Calculated properties

[r2SCAN+rVV10] Pca2_1 ZrO2 (100) slab in vacuum (6 cation layers), polar axis c, 1×2 cell, bare, doped with 1 Al for Zr and 1 interstitial H per 51 Å² cell, dopants in the second cation layer (remark: this method missed its lab check; the doped film is only metastable; the doped film is only metastable with the dopants in the middle): ΔE_seg vs. mid-slab site (< 0 if segregation is favored) = -0.308 eV per Al
[LDA on r2SCAN+rVV10 geometries] a free-standing (-111) film of 6 cation layers cut from monoclinic (P21/c) HfO2, bare, doped with 2 Al for Hf and 1 O vacancy per 44 Å² cell, dopants in the second cation layer (remark: the same calculation in r2SCAN+rVV10 missed its lab check): ΔE_seg vs. mid-slab site (< 0 if segregation is favored) = -0.431 eV per Al